Simulation summary

1. dissociation step EtC5H5(ad) → EtC5H4(ad) + H(ad) on the Mo(110) facet, EtCpH: 1-ethylcyclopentadiene: optB88-vdW//rev-vdW-DF2 (remark: not checked against measurements) energy change of the surface reaction, each species adsorbed on its own -0.66 eV
2. free pair of neutral phosphorus and rhenium atoms, lowest-energy state found, separate α and β spatial orbitals: scalar-relativistic r²SCAN expectation value of the total spin-squared operator S² at r = 1.2 Å 2.01, expectation value of the total spin-squared operator S² at r = 1.3 Å 2.01, expectation value of the total spin-squared operator S² at r = 1.4 Å 1.00, expectation value of the total spin-squared operator S² at r = 1.5 Å 1.00, expectation value of the total spin-squared operator S² at r = 1.6 Å 1.00, expectation value of the total spin-squared operator S² at r = 1.8 Å 1.00
3. zinc-blende GeSi (F-43m), Ni on Si's site: HSE06 hybrid DFT minimum Ni–Ge interatomic distance in charge state 0 2.27 Å, off-centre displacement of the Ni atom at charge 0 0.21 Å, minimum Ni–Ge interatomic distance in charge state -1 2.28 Å, off-centre displacement of the Ni atom at charge -1 0.14 Å, minimum Ni–Ge interatomic distance in charge state -2 2.28 Å, off-centre displacement of the Ni atom at charge -2 0.13 Å
4. elementary step cyclo[CCHCHCHCH]* ⟶ cyclo[CCCHCHCH]* + H* on the Al-terminated (001) facet of θ-phase CuAl$_{2}$: harmonic transition-state theory on optB88-vdW//rev-vdW-DF2 (remark: the same calculation in rev-vdW-DF2 missed its lab check on barriers; the surface itself rearranges) log10 k$_{f}$(200 °C) in s⁻¹ 1.8, log10 k$_{f}$(300 °C) in s⁻¹ 3.8, log10 k$_{f}$(400 °C) in s⁻¹ 5.2, log10 of the reverse rate constant in s⁻¹ at 300 °C, per site at unit coverages 4.4
5. gaseous ZrF(NH2), name: amidofluorozirconium: PBE0-D3(BJ)//ωB97X-D3(BJ) (remark: not checked against measurements; a ground state's spin is unsure) ionization energy without geometry relaxation 6.72 eV, adiabatic ionisation potential (AIP) 6.49 eV, electron affinity (vertical) 0.61 eV, EA (adiabatic) 0.65 eV
6. Y/F co-substituted polar orthorhombic ZrO$_{2}$, Y at 12.5% of the cation sublattice and F at 6.25% of the anion sublattice, fully relaxed, one Zr$_{28}$Y$_{4}$O$_{60}$F$_{4}$ SQS, uniform shift-across (SA) switching path through Pbcm, O passing through the cation planes: r²SCAN+rVV10 (remark: this method missed its lab check; real films switch at far lower fields) intrinsic coercive field for forward switching, from the steepest slope of the energy path 13.7 MV/cm, E$_{c}$,int from the path's maximum slope, backward direction 13.7 MV/cm
7. AlCl₃ on the hydroxylated (001) facet of anatase-phase TiO₂ carrying 4.7 terminal OH groups per nm², non-dissociative adsorption, θ = 0.78 nm⁻²: r²SCAN+rVV10 (remark: not checked against measurements; the real surface's reconstruction is left out; counts from the monomer, though the vapour can be largely dimers) electronic adsorption energy ΔE$_{ads}$, exothermic negative -2.22 eV
8. alpha-alumina (R$\bar{3}$c, #167), C substitutional on Al ($\mathrm{C_{Al}}$), 1E20 defects/cm3 of charge +1, C relaxes away from the ideal site, no phonon scattering by carriers, direction-averaged: HSE06 (partly with r²SCAN force constants) + T-matrix and Boltzmann transport (remark: the same calculation in r2SCAN missed its lab check on dopants that give free carriers) lattice thermal conductivity κ$_{L}$ at 300 K in the mass-only approximation for defect scattering 36.5 W/m-K
9. gaseous Si(NEt2)2⁺, doublet, cation of: bis(diethylamido)silicon: ωB97X-D3(BJ) r(Si-N) (center to ligand) 1.665 Å, N–Si–N angle 119 deg
10. reaction InClI$_{2}$(g) + e⁻ → InClI⁺(g) + I⁻(g) + e⁻: r²SCAN-D4//ωB97X-D3(BJ) (remark: not checked against measurements) 0 K thermochemical limit for the reaction 7.35 eV
11. α-cristobalite SiO$_{2}$(101) with 4.9 Q³ silanols/nm², O atom (in C6H20HfN3O3Zr; bonded to H and Hf; accepting an H bond from O) of the adsorbed product of the step Hf-O-H* + Zr(NMe2)4 → Hf-O-Zr(NMe2)3* + HNMe2 (earlier: HfCl4 binds at O-H and loses Cl as HCl, then H2O replaces the grafted group's Cl with OH, releasing HCl (three times)), at a coverage of 0.61/nm²: HSE06 ΔSCF on r²SCAN+rVV10 geometries (remark: its lab check passed, but had no case like this; the product may have lower forms) O 1s BE (vs. E$_{vac}$ of the adsorbate-free surface, one-point calibration to experiment) 537.92 eV, O 1s core-level shift with respect to the substrate line -0.03 eV
12. WSi2 (I4/mmm), C11b structure, in tension along [110], other stresses relaxed: r2SCAN meta-GGA (remark: past the first instability in r2SCAN) strain perpendicular to both the pulling direction and [001] at 27.5% axial extension -2.4 %
13. the gas-phase dissociative ionization e⁻ + InH(OH) → InH + OH⁺ + 2 e⁻: CCSD(T)//ωB97X-D3(BJ) (remark: not checked against measurements) 0 K thermochemical limit for the reaction 15.32 eV
14. Co(0001), with a full layer of H in fcc hollows, butanethiol adsorbed, 0.84 nm² cell, gas at 10 Pa: transition-state theory on rev-vdW-DF2//r²SCAN+rVV10 (remark: not checked against measurements) base-10 logarithm of the equilibrium fractional coverage of the intact adsorbate at 250 °C, without reactions -8.1
15. joint attack of aqueous HF and H$_{3}$O⁺ on cluster-modeled low-k organosilicate (Si(CH$_{3}$)$_{3}$-OH) with Si-O bond rupture, extra explicit H2O: 3, etchant: 1 mol/L, preassociated, pathway: direct, no adduct: LC-ωPBE-D3(BJ)/SMD//B3LYP-D4 (remark: this method missed its lab check) activation free energy at 25 °C (largest rise from the reactants or any earlier minimum) 59.6 kJ mol⁻¹, log10 of the Eyring rate constant per bond (s⁻¹) at 25 °C and 1 M preassociated etchant 2.4
16. gaseous ZrCl2(NMe2), name: dichloro(dimethylamido)zirconium: ωB97M-V//ωB97X-D3(BJ) (remark: not checked against measurements) ionization energy without geometry relaxation 6.93 eV, adiabatic ionisation potential (AIP) 6.82 eV, electron affinity (vertical) 0.71 eV, EA (adiabatic) 0.83 eV, anion vertical electron detachment energy (VEDE) 0.86 eV
17. monoclinic ZrO2 (P21/c), interstitial C, charge +2, C1 symmetry, local vibrational mode: the 2nd highest of 3, an asymmetric O-C-O stretch: r2SCAN meta-GGA (remark: its lab check passed, but had no case like this) harmonic vibrational frequency shift on substituting ¹³C for the defect's ¹²C -30.9 cm^-1, harmonic wavenumber shift Δν for ¹⁸O-for-¹⁶O substitution at one oxygen atom 1.32 Å from the defect's carbon -15.3 cm^-1
18. bare Ru(0001), full inhibitor layer of (dimethylamino)trimethylsilane (bound by SiMe3(NMe2) → SiC5H14N* + ½ H2), 1.57 nm² cell, 1.9 molecules per nm²: optB88-vdW//r²SCAN+rVV10 (remark: r2SCAN+rVV10 missed its lab check on layers' densities and losses) mean reaction energy per molecule -1.13 eV, reaction energy for refilling the vacancy left by the most weakly bound molecule -1.02 eV
19. H at an interstitial site in amorphous In-Ga-Zn oxide (In:Ga:Zn = 2:1:1 at. ratio): HSE06 (relaxed in HSE06) (remark: a learned potential made the glass; not checked against measurements; the RPA puts such levels lower in energy; some of its traps are shallow in r2SCAN, and may ionise in a larger cell) transition energy E(+1/-1), standard deviation over sites 0.29 eV, SD of the (+1/-1) CTL over sites, with any downhill hop taken in both charge states 0.28 eV
20. reaction acac* → CH3C(O)CHC(CH2)O* + H* on Si-terminated NiSi2(111), acac: acetylacetonate: RPBE//rev-vdW-DF2 (remark: not checked against measurements) energy change of the surface reaction, each species adsorbed on its own 0.10 eV
21. oxidation by aqueous H$_{2}$O$_{2}$ of the Ge–H bond in SiGe modeled as a Ge(SiH$_{3}$)$_{2}$F–H cluster, multistep oxidation in 1 M etchant with 3 extra explicit solvent waters: ωB97M-V/SMD//B3LYP-D4 (remark: this method missed its lab check; probably too high, as this functional overestimates saddles with a long O-O bond; ωB97M-V's barriers for Ge and SiGe are far above those from measured etch rates) gas-phase electronic energy term in the Gibbs free energy barrier ΔG‡ at 25 °C 61.3 kJ mol⁻¹, ΔΔG‡_solv (continuum model, 25 °C) 33.2 kJ mol⁻¹, ZPE correction to the activation free energy at 25 °C -2.7 kJ mol⁻¹, thermal enthalpy correction to ΔG‡ (excluding ZPE) at 25 °C 1.9 kJ mol⁻¹, entropic barrier −TΔS‡ at 25 °C 47.5 kJ mol⁻¹
22. hydrogen-terminated 4H-SiC(0001) with one Si-H bond per top-layer Si atom, etch step (*C)3SiF + HF(g) + H2O(g) → (*C)2SiF2 + *CH + H2O(g) (HF breaking the Si-C back bond, with H2O as the proton's relay), 0.98 nm² slab model: r²SCAN+rVV10 (remark: on the hexagonally stacked one of this polytype's two terraces; the saddle covers only part of the step) barrier ZPE correction (referenced to the adsorbed initial state) -0.06 eV, zero-point energy correction to the TS energy with respect to the isolated reactants 0.09 eV
23. an isolated pair of neutral N and Nb atoms, lowest electronic state found, relative to the separate atoms: scalar-relativistic Hartree-Fock (remark: not checked against measurements) interaction potential at an internuclear distance of 1 Å 36.07 eV, interaction potential at an internuclear distance of 1.1 Å 19.15 eV, interaction potential at an internuclear distance of 1.2 Å 9.406 eV, interaction potential at an internuclear distance of 1.3 Å 3.833 eV, interaction potential at an internuclear distance of 1.4 Å 0.792 eV, interaction potential at an internuclear distance of 1.5 Å -0.654 eV
24. Ag (Fm-3m), Ir on Ag's site at the intrinsic stacking fault on (111), relative to its site in the bulk: r²SCAN (VASP) (remark: not checked against measurements) segregation energy in a hexagonally stacked layer 1.2 Å from the fault centre 0.043 eV, E$_{seg}$ (cubic stacking, 3.6 Å from the fault midplane) 0.018 eV, E$_{seg}$ (cubic stacking, 5.9 Å from the fault midplane) 0.000 eV, E$_{seg}$ (cubic stacking, 10.7 Å from the fault midplane) 0.000 eV
25. amorphous InGaZnO_x (In/Ga/Zn molar ratio 1/2/1), Ga atom (bonded to 4 O; 3.49 Å from the defect) at an O vacancy (charge +2; the missing O was bonded to 1 In and 2 Ga; nearest metals In at 1.8 Å, Ga at 1.9 Å, Ga at 2.2 Å, Ga at 3.5 Å and Zn at 3.7 Å): r2SCAN meta-GGA (remark: not checked against measurements; a learned potential made the glass; includes a lasting rearrangement of the glass; without the cell's charged background, about 0.2 eV higher per unit of positive charge; with the core hole its sign may differ) initial-state ΔBE(Ga 1s) vs. the Ga mean in the defect-free film -0.03 eV, initial-state Ga 1s core-level binding energy shift relative to the same atom in the defect-free structure 0.10 eV
26. gaseous RhH(CO)3⁺, doublet, cation of: tricarbonylhydridorhodium: ωB97X-D3(BJ) Hirshfeld spin population per carbonyl ligand (minimum value) 0.00, max Hirshfeld ρ$_{spin}$ on one CO ligand 0.01
27. Rh (Fm-3m), large monolayer island on the (100) surface, unreconstructed, Wulff shape at 0 K from the step along [010] and the step along [011]: RPBE on rescaled PBEsol geometries (remark: the same calculation in r2SCAN+rVV10 missed its lab check) island width ratio w$_{max}$/w$_{min}$ 1.41, proportion of the island's total edge length in steps running along [010] 0.0 %, proportion of the island's total edge length in steps running along [011] 100 %
28. gas-phase dissociative electron attachment e⁻ + TiF2(NMe2) → TiF(NMe2) + F⁻: B2GP-PLYP-D3(BJ)//ωB97X-D3(BJ) (remark: not checked against measurements) 0 K thermochemical limit for the reaction 3.21 eV
29. amorphous InGaZnO4 of low density (5.53 g/cm³), O atom (bonded to 1 In, 1 Ga and 1 Zn; 3.17 Å from the defect) at an O vacancy (charge 0; the missing O was bonded to 1 In, 1 Ga and 1 Zn; nearest metals Zn at 1.4 Å, Ga at 1.7 Å, In at 1.9 Å, Zn at 2.8 Å and Zn at 3.4 Å): r2SCAN meta-GGA (remark: not checked against measurements; a learned potential made the glass; with the core hole its sign may differ) initial-state ΔBE(O 1s) vs. the O mean in the defect-free film -0.26 eV, initial-state O 1s core-level binding energy shift relative to the same atom in the defect-free structure 0.00 eV
30. amorphous In-Ga-Zn oxide (In:Ga:Zn = 4:1:1), O atom (bonded to 2 In, 1 Ga and 1 Zn; 2.94 Å from the defect) at interstitial H (charge +1; as a hydroxyl; nearest metals In at 2.7 Å, Ga at 2.7 Å, In at 2.7 Å, In at 2.8 Å and In at 2.9 Å): r2SCAN meta-GGA (remark: such values missed their lab check; a learned potential made the glass) electric quadrupole coupling constant C_Q of the O-17 nucleus 3.19 MHz, EFG asymmetry parameter η 0.79
31. GaN (gallium nitride), Cr substitutional on Ga ($\mathrm{Cr_{Ga}}$), orientation-averaged, defect charge +1, spin moment 2 μ$_{B}$, concentration 1·10²⁰ cm⁻³, neglecting scattering by free electrons and holes: PBEsol (partly with r²SCAN force constants) + T-matrix and Boltzmann transport (remark: the same calculation in r2SCAN missed its lab check on dopants that give free carriers; leaves out scattering by the defect's spin or reorientation; the change in the bonds probably reaches beyond the atoms calculated; from a small supercell, whose images affect the defect strongly) lattice thermal conductivity κ$_{L}$ at 300 K in the mass-only approximation for defect scattering 200 W/m-K
32. amorphous SiO2 between Mo(110) electrodes with 1.8 more O per nm², Mo atom (bonded to 1 O at 1.95 Å and 10 Mo at 2.62 to 3.25 Å; in the electrode's outer plane) in a stack: LAK ΔSCF on r²SCAN geometries (remark: atoms' shifts narrowly missed their lab check; one small model of the interface; the stack has a lower, rebuilt form) Mo 3d5/2 XPS peak position in binding energy (E$_{F}$ = 0, calibrated to one measured peak) 228.32 eV, Mo 3d binding energy shift relative to the average peak position in the electrode interior 0.20 eV